{"compound": "tetragonal HfTi3C2N2", "space_group": "#123", "system": "neutral vacant N site (Vac_{N}) (next to 6 Ti), 32-atom cell", "method": "r²SCAN", "average nearest-neighbor outward relaxation at the defect site [Å]": 0.140, "greatest distance moved by any host atom [Å]": 0.145}
{"compound": "tetragonal ZrTaSi(100)", "space_group": "#129", "system": "3.8 Å film", "method": "LDA", "remark": "doubtful: it includes the strain energy of another functional's geometry", "surface energy γ [J/m²]": 2.60}
{"compound": "Nb8Au", "space_group": "I4/mmm", "method": "PET-MAD-S 1.6 (machine-learned potential)", "elastic stiffness constant C44 [GPa]": 37.53, "ν_VRH": 0.378, "vL (polycrystal) [km s⁻¹]": 4.465, "polycrystalline shear wave velocity [km s⁻¹]": 1.978, "elastic Debye temperature θD [K]": 253.1}
{"compound": "monoclinic aluminum niobate", "space_group": "#3", "system": "P atom occupying an O lattice site (P_{O}) (site 4 of 6), 1 in 24", "method": "SCAN+rVV10", "total magnetic moment per cell [Bohr magnetons]": 1}
{"compound": "hexagonal YZrB4", "space_group": "#191", "system": "neutral vacant B site (Vac_{B}), 24-atom cell", "method": "GGA-PBEsol", "mean density of states in a window of roughly ±0.4 eV centred on EF [states/eV per atom]": 0.288}
{"compound": "perovskite CaNbO3(001)", "system": "8.2 Å film", "method": "r²SCAN", "nearest-neighbor distance averaged over all atoms [Å]": 2.049, "slab thickness d between the centres of the outermost atoms [Å]": 7.232, "minimum interatomic distance [Å]": 1.852}
{"compound": "orthorhombic SrCaAl4O8", "space_group": "#44", "system": "N atom occupying an O lattice site (N_{O}) (site 1 of 3), 1 in 24", "method": "GGA-PBEsol", "calculated largest energy gap near the Fermi level [eV]": 2.746, "calculated energy gap between occupied and unoccupied states [eV]": 0.958}
{"compound": "trigonal Y3IrRhPtZn3", "space_group": "#143", "system": "Pd atom occupying a Rh lattice site (Pd_{Rh}), 1 in 6", "method": "HSE", "energy of substitution [eV]": -0.18}